Simulation summary

hexagonal In₆Pd₃Ba₂ (space group P6̄2m) / DFT (r2SCAN) / imaginary part of the dielectric constant due to interband transitions at 0.5 eV 46 / imaginary part of the dielectric constant due to interband transitions at 0.75 eV 50 / imaginary part of the dielectric constant due to interband transitions at 1 eV 57 / imaginary part of the dielectric constant due to interband transitions at 1.25 eV 36 / imaginary part of the dielectric constant due to interband transitions at 1.5 eV 21 / imaginary part of the dielectric constant due to interband transitions at 2 eV 16
orthorhombic Pt₃Pd (space group Cmmm) / DFT (r2SCAN) / imaginary part of the dielectric constant due to interband transitions at 0.5 eV 105 / imaginary part of the dielectric constant due to interband transitions at 0.75 eV 65 / imaginary part of the dielectric constant due to interband transitions at 1 eV 48 / imaginary part of the dielectric constant due to interband transitions at 1.25 eV 37 / imaginary part of the dielectric constant due to interband transitions at 1.5 eV 28 / imaginary part of the dielectric constant due to interband transitions at 2 eV 20
Hf3TiSn2C2 (space group P3m1) / DFT (r2SCAN) / occupied Sn 5p band centre relative to EF -3.43 eV / carbon 2p occupation number per atom 3.3 / occupied C 2p band centre relative to EF -3.88 eV
triclinic C₁₃H₁₃F₂NO₅ (space group P1̄) / r2SCAN+rVV10 / mean C Bader volume 8.3 Å3 / mean H Bader volume 6.0 Å3 / mean O Bader volume 15.5 Å3 / mean N Bader volume 6.8 Å3 / mean F Bader volume 14.4 Å3